{"compound": "orthorhombic SrZnH2F2", "space_group": "Cmmm, no. 65", "method": "GGA-PBEsol", "remark": "doubtful", "electron band mass [m_e]": 0.70}
{"compound": "WMoS2Se2", "space_group": "P3m1", "method": "GLLB-SC", "electron band mass [m_e]": 0.53}
{"compound": "trigonal InAl2P3", "space_group": "P3m1, no. 156", "method": "GGA-PBE", "electron band mass [m_e]": 0.36}
{"compound": "cubic Rb2KAsF6", "space_group": "Fm-3m, no. 225", "method": "r²SCAN", "remark": "doubtful", "electron band mass [m_e]": 1.31}
{"compound": "tetragonal HfO2", "space_group": "P42/nmc, no. 137", "method": "WC", "electron band mass [m_e]": 0.87}
{"compound": "monoclinic Y6ScInN8", "space_group": "C2/m, no. 12", "method": "r²SCAN", "electron band mass [m_e]": 0.29}
{"compound": "GeSiO4", "space_group": "P21", "system": "at 4 GPa", "method": "GGA-PBEsol", "electron band mass [m_e]": 0.51}
{"compound": "trigonal Ge2SbBiTe5", "space_group": "P3m1, no. 156", "method": "r2SCAN+rVV10", "electron band mass [m_e]": 0.18}
{"compound": "hexagonal Zn4InGaO7", "space_group": "P63/mmc, no. 194", "method": "r²SCAN", "electron band mass [m_e]": 0.20}
{"compound": "trigonal PbSi3C4", "space_group": "P3m1, no. 156", "method": "GFN1-xTB (tight binding)", "electron band mass [m_e]": 0.42}
{"compound": "ScAlN2", "space_group": "C2/m", "system": "+1.6% biaxial strain in the (010) plane", "method": "vdW-DF-cx", "electron band mass [m_e]": 0.35}
{"compound": "ScSi2TaO8", "space_group": "I-4m2", "method": "rSCAN", "electron band mass [m_e]": 1.83}
{"compound": "orthorhombic Ga3AlSb4", "space_group": "Amm2, no. 38", "system": "1.5 GPa", "method": "GGA-PBEsol", "electron band mass [m_e]": 0.03}
{"compound": "monoclinic NbSbO5", "space_group": "Cc, no. 9", "method": "GGA-PBE", "electron band mass [m_e]": 0.78}
{"compound": "trigonal InGa4YN6", "space_group": "P3m1, no. 156", "system": "-1.5% equibiaxial strain in (0001)", "method": "GLLB-SC", "electron band mass [m_e]": 0.19}
{"compound": "half-Heusler ScNiSb", "method": "GGA-PBE", "remark": "doubtful: the gap is so narrow that the bands may be inverted", "electron band mass [m_e]": 0.82}
{"compound": "wurtzite SnC", "system": "+0.75% equibiaxial strain in (0001)", "method": "optB88-vdW", "electron band mass [m_e]": 0.05}
{"compound": "monoclinic Mg2Sc2AlGaO8", "space_group": "Pm, no. 6", "method": "revPBE", "electron band mass [m_e]": 0.47}
{"compound": "tetragonal MgTiO3", "space_group": "I4/mcm, no. 140", "method": "r²SCAN", "electron band mass [m_e]": 0.84}
{"compound": "cubic Al3InN4", "space_group": "Pm-3m, no. 221", "system": "uniaxially strained by -2% along [110]", "method": "LDA", "electron band mass [m_e]": 0.36}
{"compound": "ZnSnBr6", "system": "freestanding sheet", "method": "PW91", "remark": "doubtful", "electron band mass [m_e]": 1.02}
{"compound": "monoclinic HfPtS4", "space_group": "P2/m, no. 10", "system": "-2.4% equibiaxial strain in (100)", "method": "GGA-PBE", "electron band mass [m_e]": 0.43}
{"compound": "monoclinic MgZnSn2O6", "space_group": "Pm, no. 6", "method": "vdW-DF", "electron band mass [m_e]": 0.18}
{"compound": "rhombohedral Li2NbAsO6", "space_group": "R3, no. 146", "method": "GGA-PBE", "electron band mass [m_e]": 1.07}